Calculated properties

According to ωB97M-V//ωB97X-D3(BJ), the gas-phase ligand exchange Cu(dmap)2 + Al(CH3)2Cl → Cu(dmap)Cl + Al(dmap)(CH3)2 (dmap: 1-dimethylamino-2-propoxide) (remark: not checked against measurements) has a H(products) − H(reactants) at 298 K of -66.8 kJ/mol, a ΔG_rxn (100 °C, 1 bar) of -70.0 kJ/mol, a ΔG_rxn (200 °C, 1 bar) of -71.7 kJ/mol, a ΔG_rxn (300 °C, 1 bar) of -73.6 kJ/mol and a ΔG_rxn (400 °C, 1 bar) of -75.6 kJ/mol.